DFT-HSE06 run on La₂MgZn (Fm3̄m), (110) surface, 13.4 Å thick film (remark: doubtful: it includes the strain energy of another functional's geometry) finished: surface formation energy = 0.8 J m-2
PET-OMAD-S (machine-learned potential) run on AlInSe₂ (Cc), (010) surface, 13.0 Å thick film finished: surface formation energy = 0.3 J m-2
PET-OMAD-S (machine-learned potential) run on Cu₂Pd (I4/mmm), (001) surface, 4.5 Å thick film finished: surface formation energy = 1.9 J m-2
DFT-HSE06 run on BiLa₃NP (P2₁/m), (001) surface, 9.3 Å thick film (remark: doubtful: it includes the strain energy of another functional's geometry) finished: surface formation energy = 0.6 J m-2
DFT (LDA) run on Ir₂Sc₃Zn (P4/mmm), (101) surface, 9.1 Å thick film (remark: doubtful: it includes the strain energy of another functional's geometry) finished: surface formation energy = 2.3 J m-2
DFT-HSE06 run on Ba₂Ge₂OY₂ (I4/mmm), (100) surface, 4.6 Å thick film (remark: doubtful: it includes the strain energy of another functional's geometry) finished: surface formation energy = 0.8 J m-2
DFT-HSE06 run on Ag₂Cu₇ (I4/mmm), (110) surface, 5.8 Å thick film (remark: doubtful: it includes the strain energy of another functional's geometry) finished: surface formation energy = 1.2 J m-2
DFT-PBEsol run on Ag₅In₂Sn₂ (P1̄), (001) surface, 11.2 Å thick film finished: surface formation energy = 0.8 J m-2
DFT-PBEsol run on Cu₂GeS₂Se (Imm2), (010) surface, 22.4 Å thick film finished: surface formation energy = 0.4 J m-2
DFT-r2SCAN run on AuBi₂Y (P4/nmm), (101) surface, 8.3 Å thick film (remark: doubtful: it includes the strain energy of another functional's geometry) finished: surface formation energy = 0.6 J m-2
r2SCAN+D3(BJ) run on OZn (Pnma), (001) surface, 13.0 Å thick film finished: surface formation energy = 0.8 J m-2
DFT-PBEsol run on AuSbSn₃ (P2₁/c), (001) surface, 12.0 Å thick film finished: surface formation energy = 0.4 J m-2
HISS+SOC run on CdGaSbSe (R3m), (112̄0) surface, 19.4 Å thick film (remark: doubtful: it includes the strain energy of another functional's geometry) finished: surface formation energy = 0.5 J m-2
DFT-PBEsol run on TiV (P4/nmm), (001) surface, 19.3 Å film finished: surface formation energy = 1.6 J m-2
DFT-HSE06 run on ZrMoSi (Pnma), (010) surface, 5.2 Å film (remark: doubtful: it includes the strain energy of another functional's geometry) finished: surface formation energy = 2.8 J m-2
DFT-PBEsol run on Mo₆NbTaTi (Fmm2), (110) surface, 8.6 Å thick film finished: surface formation energy = 3.2 J m-2